Calculated properties

DFT (r2SCAN) run on t-phase Hf0.5Zr0.5O2 (P42/nmc) with 3.12% Ba (cation-site basis) and 1.56% compensating O vacancies (O-site basis), clamped to the polar phase's (111) plane at -2% biaxial strain, in its own lowest orientation, one quasi-random Zr16Hf15BaO63 cell (remark: not checked against measurements; the tetragonal cell is distorted, and is tetragonal only on average) finished: shortest axis of the pseudocubic unit cell = 5.140 Å, intermediate edge length of the pseudocubic cell = 5.145 Å, length of the longest pseudocubic cell edge = 5.242 Å
DFT (r2SCAN) run on α-quartz SiO2 in #154, O-site Se (SeO), net spin 1 μB at charge -1 and 0 μB at charge -2, in a metastable form at charge -2 (remark: one charge is never the lowest (negative U); it has rearranged away from the named sites; one charge would lose its carrier to a band; such energies were too low in their lab check) finished: vertical electron photoionization energy of the defect in charge state -2 = 3.15 eV, photon energy of vertical emission on hole capture at charge -2, if radiative = 3.46 eV
ωB97M-V//r2SCAN+rVV10 run on Cl2 adsorbed on Si(100)-(2×1), with one OH and one H on each dimer, and every OH on the same side of the row, coverage 0.85 per nm², reacted: split into 2 × Cl (on Si), 1 Cl-Cl bond opened (remark: not checked against measurements; other products may be lower) finished: reactive chemisorption energy, gas-phase reference (negative = exothermic) = -3.91 eV
harmonic transition-state theory on optB88-vdW//rev-vdW-DF2 run on Co(CH2CHCH)* dissociation to Co* + CH2CHCH* over Al/Co-terminated CoAl(110) (remark: the same calculation in rev-vdW-DF2 missed its lab check on barriers; the program warned about an electronic state) finished: base-10 logarithm of the forward reaction rate constant in s⁻¹ at 200 °C = 9.0, base-10 logarithm of the forward reaction rate constant in s⁻¹ at 300 °C = 9.6, base-10 logarithm of the forward reaction rate constant in s⁻¹ at 400 °C = 10.0, log10 kb (s⁻¹ per site, unit coverages) at 300 °C = 9.1
r2SCAN+rVV10 run on wurtzite Al0.67Sc0.33N(0001) thin-film capacitor with its top and bottom Al(111) electrodes shorted together, 8 cation planes thick, ordered alloy with zigzag chains of the rarer cation, fcc Al strained to fit the film, abrupt single-domain model, with 1/3 O added for each outermost cation at its top interface, polarized toward the top interface (remark: not checked against measurements; an electrode reconstructed; an electrode reconstructed in the reference capacitor; includes any change in the interface's reconstruction) finished: relative formation energy ΔEf (stoichiometric interface as zero, O2 reservoir at 0 K, uncorrected) = -4.98 eV per O added
hybrid DFT (HSE06) run on baddeleyite-type HfO2, H-Al pair (H_i–Al_Hf), charge -1, spin 1/2, about C1 symmetry, nucleus: Al with 6 O at 1.87 to 2.13 Å, part of the defect, 4.24 Å from the atom with the most spin (remark: this charge is never the stable one; the isotropic part lacks core polarization) finished: isotropic ²⁷Al HFCC = 0.54 MHz, ²⁷Al dipolar hyperfine coupling b (A∥ = a_iso + 2b) = 0.11 MHz
rev-vdW-DF2 run on an adatom of Cs on free-standing monolayer 2H-WS2 (remark: depends on the cell's size; not checked against measurements) finished: formation energy of the neutral defect relative to bulk bcc Cs = -0.88 eV
HSE06+rVV10 on r2SCAN+rVV10 geometries run on one V atom on free-standing pristine monolayer 1H-MoTe2 (remark: not checked against measurements; a trap on the path costs more to leave; assumes that the spin changes freely) finished: activation energy for penetration of the sheet from the site where it lands = 1.00 eV
transition-state theory on optB88-vdW//r2SCAN+rVV10 (no better than guessing on published processes) run on bare Ru(0001) versus methylated amorphous SiO2 (a model of SiOCH), with 2.8 Si-CH3 and 1.4 OH per nm², initial uptake of tricarbonyl(trimethylenemethane)ruthenium after the inhibitor N,N-dimethylaniline (100 Pa; a full layer wherever it stays), precursor at 10 Pa (remark: r2SCAN+rVV10 missed its lab check on sticking probabilities; first steps on ideal surfaces, not a film's selectivity; one patch of a glass that a learned potential made; the limits are for a further step that takes 1 s or no time; the slab may have a lower form; this approach missed its lab check on selectivity; uptake on Ru(0001) is rough; uptake on SiOCH may be too low) finished: lower limit of log10 of the uptake-rate ratio Ru(0001)/SiOCH at 250 °C = -5.3, lower limit of log10 of the uptake-rate ratio Ru(0001)/SiOCH at 350 °C = -4.5, upper limit of log10 of the uptake rate on Ru(0001) over that on SiOCH at 250 °C = -3.6, upper limit of log10 of the uptake rate on Ru(0001) over that on SiOCH at 350 °C = -1.0
DFT (r2SCAN) run on amorphous InGaZnO4 (cooled at 3 K/ps), O atom (bonded to 3 In and 1 Ga; 2.75 Å from the defect) at an O vacancy (charge +2; the missing O was bonded to 3 Ga; nearest metals Ga at 1.7 Å, Ga at 2.1 Å, Ga at 2.7 Å, Ga at 2.7 Å and In at 3.3 Å) (remark: such values missed their lab check; a learned potential made the glass; includes a lasting rearrangement of the glass) finished: electric quadrupole coupling constant C_Q of the O-17 nucleus = 2.91 MHz, quadrupolar asymmetry = 0.36
DFT (r2SCAN) run on O vacancy occupied by a single H atom in amorphous In-Ga-Zn-O (In:Ga:Zn = 3:1:2), charge -1, with H bonded to Zn at 1.62 Å, In at 2.07 Å, and 2.64 Å from the nearest O (remark: a learned potential made the glass; this method's wavenumbers just missed their lab check) finished: top harmonic frequency among the H vibrations = 1484 cm-1, net charge on H by Bader partitioning = -0.45 e
ωB97M-V/SMD//B3LYP-D4 with no outer waters run on [VO2(O2)(OH)]²⁻(aq), roughly trigonal bipyramidal, singlet, ligand bound by 2 O; ligand, in any protonation state: peroxide finished: highest occupied orbital eigenvalue εH = -8.620 eV, LUMO energy (may be a diffuse state) = 1.070 eV, implicit-solvent free energy of solvation = -940.0 kJ/mol, magnitude of the dipole moment with the center of mass as origin = 2.99 D
RPBE run on Ti-for-Al substitution at the Σ5 (310)[001] STGB of θ-CuAl2, one solute atom per 0.91 nm² (remark: not checked against measurements) finished: Rice-Wang change in cleavage work per impurity atom (negative when embrittling), impurity left in place on cleavage = 0.47 eV
HSE06 on r2SCAN geometries run on amorphous indium zinc oxide with an atomic In:Zn ratio of 1:3, O atom (bonded to 1 In and 3 Zn at 1.96 to 2.32 Å), defect-free, quenched sample 2 (remark: such values missed their lab check; a learned potential made the glass) finished: electric quadrupole coupling constant C_Q of the O-17 nucleus = -2.22 MHz
optB88-vdW//rev-vdW-DF2 run on CH3CHCO adsorbed on Co(0001) (remark: the same calculation in rev-vdW-DF2 missed its lab check on binding energies) finished: ΔG_ads (harmonic approximation, 200 °C, 10 Pa) = -0.22 eV, ΔG_ads (harmonic approximation, 300 °C, 10 Pa) = 0.06 eV, ΔG_ads (harmonic approximation, 400 °C, 10 Pa) = 0.34 eV
PBEsol + Landauer transport run on the antiphase boundary on (1 1 1) with displacement vector 1/2[1 -1 0] in L12 Al3Sc (remark: the same calculation in r2SCAN missed its lab check on pure metals' clean boundaries) finished: specific resistance = 1.17 fΩ m², mean electron reflectivity = 38.9 %, Landauer conductance per unit area = 0.3338 ×10¹⁵ S/m²
ωB97M-V//ωB97X-D3(BJ) run on e + WCl2Br2 → Br + WCl2Br+ + 2e (dissociative ionization, gas phase) (remark: not checked against measurements; a ground state's spin is unsure) finished: 0 K thermochemical limit for the reaction = 11.34 eV
transition-state theory on PBE0-D3(BJ) run on gas-phase reaction GaMe2(OEt) → GaHMe2 + MeCHO (remark: not checked against measurements; the saddle lies below the separated products) finished: log10(k∞/s⁻¹) at 200 °C = -1.2, log10(k∞/s⁻¹) at 300 °C = 1.3, log10(k∞/s⁻¹) at 400 °C = 3.2
transition-state theory on rev-vdW-DF2//r2SCAN+rVV10 run on bare (0001) face of ruthenium, reaction [C4H7O2]* + HfCp(NMe2)3 → NMe2* + [C4H7O2]Hf(C5H5)(NMe2)2* (HfCp(NMe2)3 = (cyclopentadienyl)tris(dimethylamido)hafnium) at a full inhibitor layer of butanoic acid (bound by nPrCOOH → C4H7O2* + ½ H2; 6.3 per nm²), 1.57 nm² cell, gas at 10 Pa (remark: not checked against measurements; a surface atom is drawn up, over an unknown barrier; from a constrained structure, not a true saddle; its electronic state is in doubt; the final products' energy is unknown; with estimated vibrations) finished: log₁₀ of the net reaction rate per surface site (s⁻¹) at 150 °C, side reactions ignored = -147.6, log₁₀ of the net reaction rate per surface site (s⁻¹) at 250 °C, side reactions ignored = -120.7, log₁₀ of the net reaction rate per surface site (s⁻¹) at 350 °C, side reactions ignored = -102.5
PBEsol on r2SCAN+rVV10 geometries run on (001)-oriented freestanding β-Ga2O3 (C2/m) film 6 cation layers thick, indexed on a 12.2 × 3.0 × 5.8 Å cell, 2×1 cell, with 2 H2O taken up on each face per 37 Å² cell (remark: not checked against measurements) finished: energy relative to the bulk β (C2/m) phase and free H2O at 0 K = -45.1 meV per cation
r2SCAN with HSE06 band edges run on cubic AlP, P-site Si (SiP), with the pure elements as reservoirs (remark: not checked against measurements) finished: formation energy with the Fermi level at midgap = 2.83 eV, favoured charge state with the Fermi energy at the middle of the band gap = -1 e
DFT (r2SCAN) run on WSi2 in #139, freestanding 0.39-nm-thick (001)-oriented thin film, 3 atomic layers, both faces Si-terminated and cut 1.29 Å above the next W layer (remark: not checked against measurements) finished: formation energy per atom relative to the parent bulk crystal at 0 K = 1.113 eV per atom, excess energy normalized by the nominal surface area at 0 K = 2.59 J/m2
r2SCAN-D4/SMD//B3LYP-D4 run on hydrolytic Si–N scission by liquid H2O in a Si(OH)3-NH2 cluster representing silicon nitride, 1 further explicit water, in pure water, associative path (remark: this method missed its lab check) finished: ΔGRC relative to isolated reactants (T = 25 °C) = 5.6 kJ/mol, Gibbs free energy of the first transition state (Si-O bond formation and 2 H transfers) relative to the separated reactants at 25 °C = 47.7 kJ/mol, ΔG(separated reactants → intermediate adduct) at 25 °C = -12.5 kJ/mol, ΔG of TS2 vs. separated reactants (Si–N cleavage, 25 °C) = -2.6 kJ/mol, Gibbs free energy of the product complex relative to the separated reactants at 25 °C = -44.9 kJ/mol
ωB97M-V/SMD//B3LYP-D4 run on the aqueous cleavage of the Si-O bond of Si(OH)3-OAl(OH)2(H2O) (a cluster model of a silicate of Al) by acid hydrolysis with H3O⁺, 3 further explicit waters, etchant at 1 mol/L, associative path (remark: this method missed its lab check; includes the metal's uptake of water; the metal may hold too few waters; forms with a further bridge, which can be much lower, were left out) finished: ΔEel(separated reactants → product complex) = -59.5 kJ/mol